Computed values

Within r2SCAN+rVV10 with HSE06 band edges, Zr2Ni(110) (I4/mcm)/CaPtF6(01-12) (R-3) (remark: this method failed a lab check: a barrier's change between two metals on one substrate) is found to have a Schottky barrier height for electrons of 1.14 eV and a Schottky barrier height for holes of 3.51 eV.
Ta(110) (Im-3m)/ScAuSn(110) (F-43m) was studied in r2SCAN+rVV10 with HSE06 band edges (remark: this method failed a lab check: a barrier's change between two metals on one substrate), where its Schottky barrier height for electrons equals 0.239 eV and its Schottky barrier height for holes equals -0.0835 eV.
Within r2SCAN+rVV10 with HSE06 band edges, YPd3(100) (Pm-3m)/InSe(0001) (R3m) (remark: this method failed a lab check: a barrier's change between two metals on one substrate) is found to have a Schottky barrier height for electrons of 0.495 eV and a Schottky barrier height for holes of 0.629 eV.
the NiSi2(111)/SnS2 monolayer contact was studied in r2SCAN+rVV10 with HSE06 band edges (remark: this method failed a lab check: a barrier's change between two contacts, against spectra), where its Schottky barrier height for electrons equals 0.201 eV and its Schottky barrier height for holes equals 2.26 eV.
monolayer WSe2 on Pb(111) was studied in r2SCAN+rVV10 with HSE06 band edges (remark: this method failed a lab check: a barrier's change between two contacts, against spectra), where its Schottky barrier height for electrons equals 0.529 eV and its Schottky barrier height for holes equals 1.22 eV.
amorphous Si0.6Zr0.4O2 on GaN was studied in r2SCAN with hybrid band edges (remark: a learned potential made the glass; this method failed a lab check: barrier for electrons), where its CBO (Si0.6Zr0.4O2 relative to GaN) equals 2.94 eV.
Within r2SCAN+rVV10 with HSE06 band edges, Pt(111) (Fm-3m)/Ca4Sb2O(001) (I4/mmm) (remark: this method failed a lab check: a barrier's change between two metals on one substrate) is found to have a Schottky barrier height for electrons of 0.578 eV and a Schottky barrier height for holes of 0.787 eV.
Within r2SCAN+rVV10 with HSE06 band edges, Au(111) (Fm-3m)/ScAlN2(110) (Pmc2_1) [wurtzite (10-10)], lattice match 4 (remark: this method failed a lab check: a barrier's change between two metals on one substrate) is found to have a Schottky barrier height for electrons of 2.55 eV and a Schottky barrier height for holes of 1.66 eV.